Simulation summary

| compound | space group | method | enthalpy of mixing ΔH$_{mix}$ from the P213 end members IrPTe and IrPS [meV atom⁻¹] |
|---|---|---|---|
| rhombohedral Ir$_{4}$P$_{4}$TeS$_{3}$ | R3 | r2SCAN0 | 79.40 |